Crystal & Symmetry & Case & Method & Result \\
\hline
Na2 Nb1 O6 Sb1 & R$\bar{3}$ & element: Na & DFT-r2SCAN & sodium binding energy (weakest-bound atom) 5.51 eV; extraction voltage of the most weakly bound Na atom 5.51 V; decrease in cell volume on removing the least strongly bound Na atom -7.5 Å^3; change in total magnetic moment of the cell on removing one Na atom 1 μ_B; initial Na extraction voltage 5.51 V \\
F3 Ga1 Na2 O4 Te1 & Imma & element: Na & DFT-r2SCAN & sodium binding energy (weakest-bound atom) 4.86 eV; extraction voltage of the most weakly bound Na atom 4.86 V; decrease in cell volume on removing the least strongly bound Na atom -2.2 Å^3; change in total magnetic moment of the cell on removing one Na atom 1 μ_B; initial Na extraction voltage 4.86 V \\
Ga3 Na3 O12 Te2 & Ia$\bar{3}$d & element: Na & DFT-PBEsol & sodium binding energy (weakest-bound atom) 5.28 eV; extraction voltage of the most weakly bound Na atom 5.28 V; decrease in cell volume on removing the least strongly bound Na atom 0.7 Å^3; change in total magnetic moment of the cell on removing one Na atom 0.00 μ_B; initial Na extraction voltage 5.28 V \\
Ge1 Na2 O4 Zn1 & Pna2$_{1}$ & element: Na & DFT-r2SCAN & sodium binding energy (weakest-bound atom) 4.63 eV; extraction voltage of the most weakly bound Na atom 4.63 V; decrease in cell volume on removing the least strongly bound Na atom 10.7 Å^3; change in total magnetic moment of the cell on removing one Na atom 1 μ_B \\
Na2 O4 Ti1 Zn1 & Pc & element: Na & DFT-r2SCAN & sodium binding energy (weakest-bound atom) 4.66 eV; extraction voltage of the most weakly bound Na atom 4.66 V; decrease in cell volume on removing the least strongly bound Na atom -3.9 Å^3; change in total magnetic moment of the cell on removing one Na atom 1 μ_B; initial Na extraction voltage 4.66 V \\
sodium metaphosphate & P$\bar{1}$ & element: Na & DFT-r2SCAN & sodium binding energy (weakest-bound atom) 5.88 eV; extraction voltage of the most weakly bound Na atom 5.88 V; decrease in cell volume on removing the least strongly bound Na atom -3.9 Å^3; change in total magnetic moment of the cell on removing one Na atom 1 μ_B; initial Na extraction voltage 5.88 V \\